Computed values

r2SCAN+rVV10 predicts that HgZn3Te4 (Pmn21) has a net magnetic moment μ of 0.00 μB/atom.

phonons at Γ and the response to a field (r2SCAN+rVV10) gives Pd3As2Se4 (C2/c) (temperature: 600, bands: hse06, carriers: electrons, doping: 19) an εs (AMSET input) of 17.6 and an effective polar optical phonon energy of 18 meV.